Computed values

r2SCAN+U predicts that BiNiO(AsO4) [P-1] has an EFG V_zz (Bi) of -74.8 ×10²¹ V/m², an asymmetry parameter η of the Bi EFG tensor of 0.37, an abs(C_Q) for Bi of 763 MHz, a maximum bismuth nuclear quadrupole resonance (NQR) frequency of 126 MHz, an EFG V_zz (Ni) of 2.55 ×10²¹ V/m² and an asymmetry parameter η of the Ni EFG tensor of 0.24.
r2SCAN+rVV10 predicts that RbBeInI4 [P21/m] has an EFG V_zz (Rb) of 1.05 ×10²¹ V/m², an asymmetry parameter η of the Rb EFG tensor of 0.67, an abs(C_Q) for Rb of 3.39 MHz, a maximum rubidium nuclear quadrupole resonance (NQR) frequency of 1.82 MHz, an EFG V_zz (Be) of 0.057 ×10²¹ V/m² and an asymmetry parameter η of the Be EFG tensor of 0.79.
r2SCAN predicts that YRh3Si2 [P6/mmm] has an EFG V_zz (Y) of 2.55 ×10²¹ V/m², an asymmetry parameter η of the Y EFG tensor of 0.00, an EFG V_zz (Rh) of 4.79 ×10²¹ V/m², an asymmetry parameter η of the Rh EFG tensor of 0.15, an EFG V_zz (Si) of -4.01 ×10²¹ V/m² and an asymmetry parameter η of the Si EFG tensor of 0.00.
r2SCAN predicts that La8Au2Zn [C2/m] has an EFG V_zz (Zn) of -1.66 ×10²¹ V/m², an asymmetry parameter η of the Zn EFG tensor of 0.09, an abs(C_Q) for Zn of 4.90 MHz and a maximum zinc nuclear quadrupole resonance (NQR) frequency of 1.47 MHz.
r2SCAN gives FePd6Pt3 [P21/m] an EFG V_zz (Fe) of -0.98 ×10²¹ V/m² and an asymmetry parameter η of the Fe EFG tensor of 0.37.
r2SCAN gives Mg2GeO4 [Pnma] an EFG V_zz (Ge) of -5.06 ×10²¹ V/m², an asymmetry parameter η of the Ge EFG tensor of 0.82, an abs(C_Q) for Ge of 24.0 MHz and a maximum germanium nuclear quadrupole resonance (NQR) frequency of 3.77 MHz.
r2SCAN+rVV10 gives AcBr2F [R3m] an EFG V_zz (Ac) of 32.9 ×10²¹ V/m², an asymmetry parameter η of the Ac EFG tensor of 0.00, an EFG V_zz (F) of -4.04 ×10²¹ V/m² and an asymmetry parameter η of the F EFG tensor of 0.00.
r2SCAN predicts that KPb2IO6 [P21/c] has an EFG V_zz (K) of -2.74 ×10²¹ V/m², an asymmetry parameter η of the K EFG tensor of 0.57, an abs(C_Q) for K of 4.00 MHz, a maximum potassium nuclear quadrupole resonance (NQR) frequency of 2.11 MHz, an EFG V_zz (Pb) of -16.4 ×10²¹ V/m² and an asymmetry parameter η of the Pb EFG tensor of 0.55.